DFT results

According to PBEsol on HSE06 geometries, an O vacancy with added N (charge +5; 0.5 Å into the amorphous InGaZnO4 from the interface; nearest its centre are N at 0.0 Å, O at 1.2 Å and O at 1.4 Å) in a stack of a-SiO2 on a-InGaZnO4 (remark: atoms' shifts narrowly missed their lab check; one small model of the interface; includes a wider rearrangement of the stack; an unsure alignment; atoms move off their sites; the passivant doesn't stay bonded at the defect) has an initial-state contribution to the defect-induced O 1s binding-energy shift ΔEB of an individual atom 3.0 Å from the defect center (algebraically higher of 2 distinct shifts at that distance) of 1.02 eV, an initial-state O 1s XPS shift produced by the defect at a single atomic site 3.2 Å from its center of 1.23 eV, an initial-state Zn 2p XPS shift produced by the defect at a single atomic site 3.3 Å from its center of 0.43 eV, an initial-state Ga 2p XPS shift produced by the defect at a single atomic site 3.3 Å from its center of 0.58 eV, an initial-state O 1s XPS shift produced by the defect at a single atomic site 3.4 Å from its center of 1.02 eV and a defect-induced initial-state O 1s binding-energy shift for one atom 3.5 Å from the defect center (lower-valued of 2 site types at that distance) of 0.56 eV.